Computed values

When Ta2O5 (space group Cmmm) (started as Cmmm) is calculated with BEEF-vdW, the formation energy from the elements is -2.9 eV per atom. Experiment gives Ta2O5 (phase not stated) a formation enthalpy of -2090 kJ/mol (298 K). We ran r2SCAN+D3(BJ) on TaWMo2S8 (space group P3m1) (+1.5% biaxial strain in the (0001) plane) and found that its unit cell dimension a is 3.256 Å, its c-axis lattice parameter is 24.49 Å, its mass density is 6.003 g/cm^3, its nearest-neighbor distance averaged over all atoms is 2.429 Å, its minimum first-shell coordination distance d$_{min}$ of S is 2.421 Å and its largest S–ligand distance in the first coordination shell is 2.450 Å. We ran HSEsol on CaSO$_4$ (space group I4$_1$/amd) and found that its computed band gap is 7.9 eV. When Rh$_3$In$_2$S$_2$ shandite is calculated with DFT-PBEsol, the computed band gap is 0.0 eV.